Simulation summary

We ran MEAM (force field) on the (10-10) surface of CoNi (R-3m) (3.5 Å film) and found that its E_surf is 1.92 J/m^2.
We ran PET-OMat-S (machine-learned potential) on the (110) surface of Mo2Cr (I4/mmm) (6.5 Å film) and found that its E_surf is 2.81 J/m^2.
We ran PET-OMat-S (machine-learned potential) on the (001) surface of Ru2Sb2TeS (P2_1) (18.0 Å film) and found that its E_surf is 1.37 J/m^2.
We ran PBE on the (11-20) surface of In3PAsSb (P3m1) (6.5 Å film) (remark: doubtful: it includes the strain energy of another functional's geometry) and found that its E_surf is 0.44 J/m^2.